Computed values

Crystal  Space group  Theory  Specific surface energy [J/m²]
(001) Cs$_2$CdSnTe$_4$ surface  C2/c, no. 15  r²SCAN+rVV10  0.21